Simulation summary

Cs2K2OAt2 (I4/mmm)
functional: HSE12s+SOC
mean atomic volume: 42.9 Å3/atom

Sc5SbAs4 (Immm)
functional: r2SCAN meta-GGA
remark: without LO-TO splitting
ω_max(Γ): 289 cm-1

Hf3S2SeTe3 (R3)
functional: rVV10
D(E) averaged from about 0.2 eV below to about 0.2 eV above EF: 0.183 states/eV per atom

Mg3ZnSi2O8 (Cm), uniaxially strained by +1% along [001]
functional: HSE06 hybrid DFT
lattice constant a: 9.373 Å
lattice parameter b: 2.755 Å
lattice parameter c: 9.509 Å
mass density: 4.361 g/cm^3
mean nearest-neighbour distance: 1.852 Å
shortest Si–neighbor distance in the first coordination shell: 1.712 Å